Calculated properties

CsBaCO3F in #187 by EV93 -> conduction-band effective mass 0.58 mₑ
SrCu2Te2 in #139 by BLYP -> conduction-band effective mass 0.24 mₑ
Ca2CdI5Br in #8 by HSE06+D3(BJ) (remark: doubtful) -> conduction-band effective mass 0.57 mₑ
MgIn2S2Te2 in #5 by DFT-LDA -> conduction-band effective mass 0.16 mₑ
Sn3S2Se4 in #156 by rVV10 -> conduction-band effective mass 0.29 mₑ
K2SiGeH6 in #6 by r2SCAN meta-GGA -> conduction-band effective mass 0.66 mₑ
Sr3CaS3O in #38 by AM05 -> conduction-band effective mass 0.56 mₑ
NaCaInF6 in #143 by DFT-LDA -> conduction-band effective mass 0.55 mₑ
CuAgZnTiS4 in #82 by DFT-LDA -> conduction-band effective mass 1.28 mₑ
Ba3SrTa2S9 in P-3m1 by DFT (PBEsol) -> conduction-band effective mass 0.29 mₑ
Li6NCl3 in #164 by r2SCAN meta-GGA -> conduction-band effective mass 0.47 mₑ
LiZrIrGe in F-43m by r2SCAN meta-GGA -> conduction-band effective mass 0.48 mₑ
CdHg2Zn3S6 in #156 by TM -> conduction-band effective mass 0.10 mₑ
Cs2Mg2PSb in #99 by DFT (PBEsol) -> conduction-band effective mass 0.35 mₑ
MgPbHg2S4 in #121 by TASK -> conduction-band effective mass 0.36 mₑ
AlPS2Se2 in #5 by TM -> conduction-band effective mass 0.62 mₑ